First-principles data

Formula  Symmetry  Method  Remark  Energy relative to the composition-weighted average of AlIn₅N₆ and AlGa₅N₆ in their P31m forms [meV per atom]
Ga₄InAlN₆  No. 8  DFT-LDA  doubtful: it includes the strain energy of another functional's geometry  14.74